Within hybrid DFT (HSE06), Cd₈Se₃Te₅ in #156 is found to have a calculated band gap of 1.10 eV. Within r²SCAN+rVV10, CaSnS2 in P4/mmm (+1.5% biaxial strain in the (001) plane) is found to have a volume of 24.2 Å³ per atom. Ti₃S₅Se in #8 (in the Ge₃S₅Se lattice) was studied in r²SCAN+rVV10, where its mean distance to the nearest neighbour equals 2.423 Å and its mean distance from the Ti site to its 6 nearest neighbours equals 2.446 Å. Cs2NaScH6 in Fm-3m was studied in DFT-LDA, where its calculated band gap equals 2.35 eV. BaNi₂P₂ in #139 (biaxially strained by +3.6% in the (001) plane, cell otherwise fixed) was studied in DFT (r2SCAN), where its density of states within about 0.2 eV of the Fermi level equals 0.668 states/eV per atom, its energy relative to the unstrained cell equals 24.99 meV/atom and its mean in-plane stress, positive in tension equals 5.651 GPa. Ta₂VMoC₄ in #160 was studied in DFT (PBEsol) (remark: without LO-TO splitting), where its highest zone-center phonon equals 698 cm⁻¹. CdHg5Te6 in P3m1 (+0.8% uniaxial strain along [0001]) was studied in CHGNet 0.3.0 (machine-learned potential), where its volume equals 36.8 Å³ per atom. Cs₃AsO₄ in #173 was studied in DFT (PBEsol), where its shear modulus (Hill average) equals 2.45 GPa, its Young's modulus (Hill average) equals 6.53 GPa, its elastic constant C11 equals 7.12 GPa, its elastic constant C12 equals 5.01 GPa and its elastic constant C13 equals 6.66 GPa. Within SCAN, Zr₂SiGeTeSe in #25 (remark: doubtful: it includes the strain energy of another functional's geometry) is found to have an energy of mixing from Zr2Si2TeSe and Zr2Ge2TeSe in the P4mm structure of 7.276 meV/atom. Within TM, B2 VRu in #221 is found to have a density of states within about 0.2 eV of the Fermi level of 1.587 states/eV per atom and a mean Fermi velocity of 3.018 10⁵ m/s. Be₃HgTe₄ in #215 (biaxial ε∥ = -1.5%, (110) plane) was studied in B3PW91, where its calculated band gap equals 2.05 eV. Within hybrid DFT (HSE06), GaAlN₂ in #160 is found to have a calculated smallest direct gap of 3.908 eV. CaYPS in #160 was studied in PET-OMAD-S (machine-learned potential), where its lowest optical phonon at the zone centre (negative if imaginary) equals 146.3 cm⁻¹. Within r²SCAN+SOC, Ca₂BiBr in #166 is found to have a calculated band gap of 0.57 eV. Within hybrid DFT (HSE06), Pt₃Cd in #221 (in the Pt₃In lattice) is found to have a lowest optical phonon at the zone centre (negative if imaginary) of 112.5 cm⁻¹. SrCaYAgSe₄ in #10 (biaxial ε∥ = -1.6%, (001) plane) was studied in DFT (r2SCAN), where its lattice constant a equals 7.092 Å, its lattice constant b equals 4.142 Å, its lattice constant c equals 7.448 Å, its density equals 5.139 g/cm³, its mean distance to the nearest neighbour equals 2.900 Å and its shortest distance from Se to its first shell of neighbours equals 2.848 Å. TaAu in Pmma was studied in DFT (r2SCAN), where its density equals 18.19 g/cm³, its mean distance to the nearest neighbour equals 2.878 Å, its lattice constant a equals 4.675 Å, its lattice constant b equals 2.885 Å, its lattice constant c equals 5.115 Å and its mean distance from the Ta site to its 12 nearest neighbours equals 2.902 Å. K2CdSnBr6 in R3 was studied in vdW-DF3-opt1, where its volume equals 33.1 Å³ per atom. Within DFT (r2SCAN), CaCo₂Ge₂ in #139 is found to have a phonon-limited resistivity at 300 K of 13.3 μΩ cm. KAg₂YCl₆ in #148 was studied in hybrid DFT (HSE06), where its calculated band gap equals 4.75 eV. Within DFT (r2SCAN), MgZrIrIn in #216 ([110] axis strained uniaxially by +1.5%) is found to have a lowest optical phonon at the zone centre (negative if imaginary) of 122.3 cm⁻¹, a mean electronic relative permittivity of 18.75 and a long-wavelength refractive index (mean over directions) of 4.330. Ba₂SnPbO₆ in #12 ([100] axis strained uniaxially by +2%) was studied in DFT (PBEsol) (remark: without LO-TO splitting), where its highest zone-center phonon equals 650 cm⁻¹. SrPt₃Ga₂ in #191 was studied in DFT (PBEsol), where its density of states within about 0.2 eV of the Fermi level equals 0.260 states/eV per atom, its shear modulus (Hill average) equals 69.19 GPa, its Young's modulus (Hill average) equals 178.9 GPa, its elastic constant C11 equals 229.4 GPa, its elastic constant C12 equals 75.40 GPa and its elastic constant C13 equals 104.9 GPa. PbSiGe₆ in #82 was studied in optB86b-vdW, where its density of states within about 0.2 eV of the Fermi level equals 0.048 states/eV per atom. ScInN2 in P-4m2 (+1.5% uniaxial strain along [001]) was studied in DFT (PBEsol), where its volume equals 14.8 Å³ per atom. Within DFT (PBEsol), CsGaAsH in #156 is found to have an elastic constant C33 of 43.92 GPa, an elastic constant C44 of 23.18 GPa, a Poisson's ratio (Hill average) of 0.239, a longitudinal speed of sound in a polycrystal of 3.590 km/s, a transverse speed of sound in a polycrystal of 2.102 km/s and an elastic Debye temperature of 241.2 K. Within rVV10, Ga₃TeSe₂ in #8 (biaxial ε∥ = +0.5%, (001) plane) (remark: without LO-TO splitting) is found to have a highest zone-center phonon of 277 cm⁻¹. Within DFT (PBEsol), CsRb₃Te₂ in #115 is found to have a volume of 51.7 Å³ per atom. Sn₂SiGe₅ in #8 (biaxial ε∥ = +3%, (001) plane) was studied in DFT (r2SCAN), where its volume equals 26.3 Å³ per atom. Rb₂PdS₂ in #71 was studied in DFT (PBEsol), where its calculated smallest direct gap equals 1.584 eV. Within r²SCAN+D4, SrMgZn2F8 in Cmmm (+2.4% biaxial strain in the (001) plane) is found to have a calculated smallest direct gap of 5.564 eV. Within BLYP, Li2MgZnBi2 in P-4m2 (on the lattice of Li2MgZnSb2) is found to have a calculated band gap of 0.00 eV.